Mo(PF$_3$)$_4$/β-Mo$_2$N(001) (mixed Mo/N termination)
functional: r2SCAN+rVV10//rev-vdW-DF2
remark: the same calculation in rev-vdW-DF2 missed its lab check; some starts fell apart, so it may be short-lived
formation energy w.r.t. Mo(s) + HF(g) + PH$_3$(g) + H$_2$(g): -11.41 eV

ruthenium monosilicide in Pm$\bar{3}$m, neutral silicon vacancy, rich limits from the elemental reference phases or the onset of spontaneous vacancy formation, neglecting secondary compound phases
functional: optB86b-vdW on r2SCAN geometries
remark: not checked against measurements
defect formation energy (Ru-rich): 0.00 eV
defect formation energy (Si-rich): 0.60 eV